With DFT (r2SCAN), we obtain for As on O's site in bixbyite In2O3 [Ia-3] a nearest-neighbour distance dNN of As (neighbour: O), charge +7 of 1.75 angstrom and an As displacement from the ideal lattice site, charge state +7 of 1.76 angstrom.